DFT results

Compound	Symmetry	Case	Functional	Remark	Result	expt.
AlIn2As2Sb	Imm2, No. 44	neutral V_Sb, 30-atom simulation cell, with respect to the elemental phases	DFT-PBE	-	defect formation energy 2.26 eV	-
GaIn2P3	P3m1, No. 156	neutral P_i, calculated in a cell of 24 atoms	DFT (LDA)	doubtful	net spin magnetic moment per cell 0.120 Bohr magnetons; max. atomic spin moment m_s 0.044 Bohr magnetons	-
TiNaO2	R3m, No. 160	Co_Ti, substituted fraction x = 1/7	r²SCAN+rVV10	-	DOS within ~0.4 eV of E_F 0.205 states/eV per atom; spin polarization around the Fermi energy 80.00 %; net spin magnetic moment per cell 6 Bohr magnetons; max. atomic spin moment m_s 2.014 Bohr magnetons	-
β-tin silicon (001)	-	slab thickness = 12.4 Å	DFT (LDA)	doubtful	DOS within ~0.2 eV of E_F 0.414 states/eV per atom	-
rutile titania	P4_2/mnm, No. 136	-	HSEsol	-	theoretical largest energy gap near the Fermi level 3.391 eV; theoretical HOMO-LUMO energy gap ΔE_HL 3.391 eV	band gap = 3.03 eV (rutile, direct forbidden)
wurtzite AlSb	P63mc	(11-20) surface, 6.6 Å film	DFT-PBE	-	CBM depth below vacuum 4.46 eV	AlSb (zincblende, F-43m): electron affinity = 3.53 eV (single crystal)
CoPtSi4	R-3m	-	DFT-PBE	-	DOS within ~0.2 eV of E_F 0.186 states/eV per atom	-
ZnCdSeTe (11-20)	R3m, No. 160	slab thickness = 6.6 Å	DFT-PBE	-	CBM depth below vacuum 3.94 eV	-
C40 tantalum disilicide (0001)	P6_222, No. 180	slab thickness = 11.0 Å	DFT-PBE	-	surface energy σ 2.37 J m-2	-
zinc-blende cadmium telluride (110)	F-43m, No. 216	slab thickness = 11.4 Å	DFT-HSE06	-	CBM depth below vacuum 3.50 eV	CdTe (zinc blende, F-43m): electron affinity = 4.28 eV (300 K)
SrBa2Si6	C2/m, No. 12	-	DFT-PBEsol	-	min. optical phonon freq. at Γ (imag. as negative) 79.13 cm-1	-
Ag (elemental silver)	R-3m, No. 166	(0001) surface plane, slab thickness = 4.7 Å	DFT-r2SCAN	doubtful	E_vac − E_F 4.47 eV	Ag (Fm-3m): work function = 4.74 eV
AlInMgO4 (11-20)	R3m, No. 160	slab thickness = 5.0 Å	DFT-r2SCAN	-	ionization energy 5.79 eV	-
Ni	Fm-3m	(110) surface, 8.6 Å film	MEAM (force field)	-	surface energy σ 2.18 J m-2	Ni (Fm-3m): mean surface energy = 2.28 J/m² (crystal-vapor)
CdY4As4S	R3m, No. 160	-	DFT (LDA)	-	theoretical min. direct gap 1.368 eV	-
HgCdAsI (11-20)	R3m, No. 160	slab thickness = 6.9 Å	DFT-PBE	-	surface energy σ 0.12 J m-2	-